Computed values

Crystal; Case; Theory; Remark; ¹¹⁵In quadrupolar coupling constant C_Q [MHz]; EFG asymmetry parameter η
a-InGaZnO (In:Ga:Zn = 10:1:1); In atom (bonded to 5 O at 2.06 to 2.17 Å), undefected host, quenched structure no. 7; r2SCAN; "such values missed their lab check, which had only other elements; a learned potential made the glass"; 301; 0.34